First-principles data

(20-23) Ca3CuAsSe2 surface (No. 194) by r2SCAN+rVV10 (remark: may be polar) -> specific surface energy 1.12 J/m^2
(021) La5Ge3 surface (No. 12) by r2SCAN -> specific surface energy 0.85 J/m^2
(101) CaMnPt6Al2 surface (No. 139) by r2SCAN -> specific surface energy 1.44 J/m^2
(20-23) MnGe surface (No. 194) by r2SCAN -> specific surface energy 1.32 J/m^2
(0001) LiZrTiTaC2S2 surface (No. 160) by PBEsol -> specific surface energy 0.76 J/m^2
Ag2MgSiSe4 (I-42m), (001) surface by r2SCAN+rVV10 (remark: may be polar) -> specific surface energy 1.14 J/m^2
(321) Nb6CuTe surface (No. 200) by r2SCAN -> specific surface energy 1.99 J/m^2
YbNiRhAs2 (P4/nmm), (100) surface, no spin by r2SCAN -> specific surface energy 1.04 J/m^2
(010) MgNb2O6 surface (No. 60) by r2SCAN -> specific surface energy 1.05 J/m^2
(10-17) Ba3Sr9Bi4Br12 surface (No. 166) by r2SCAN (remark: perhaps lowered by a distortion) -> specific surface energy 0.42 J/m^2
Cd14TiTe16 (P-42m), (110) surface by r2SCAN+rVV10 (remark: may be polar) -> specific surface energy 0.42 J/m^2
HfTi2AlN (Cmcm), (010) surface by r2SCAN -> specific surface energy 2.30 J/m^2
(110) Na3Al2V3O12 surface (No. 230) by r2SCAN -> specific surface energy 0.95 J/m^2
Ge3Si5B20 (P1), (-112) surface by r2SCAN (remark: may be polar) -> specific surface energy 2.37 J/m^2
(01-12) BaNi4O8 surface (No. 166) by r2SCAN -> specific surface energy 0.72 J/m^2
(111) TiPd4Zn3 surface (No. 229) by r2SCAN -> specific surface energy 1.50 J/m^2
Ag12Cu4TeBr15 (I-43m), (111) surface by r2SCAN -> specific surface energy 0.12 J/m^2
(104) YNi2Si2 surface (No. 139), spin-paired calculation by r2SCAN -> specific surface energy 1.71 J/m^2
(01-15) Sc2HfTaRu4 surface (No. 166) by r2SCAN -> specific surface energy 2.65 J/m^2
Nb16Co16AlGe12Si3 (I-43m), (110) surface, no spin by r2SCAN -> specific surface energy 2.61 J/m^2
(120) PaVO5 surface (No. 28) by r2SCAN (remark: may be polar) -> specific surface energy 0.98 J/m^2
(112) ScAg3 surface (No. 139) by r2SCAN -> specific surface energy 1.16 J/m^2
(10-10) NaSr5Mn6O18 surface (No. 193) by r2SCAN -> specific surface energy 0.95 J/m^2
(130) KCuZrSe3 surface (No. 63) by r2SCAN -> specific surface energy 0.38 J/m^2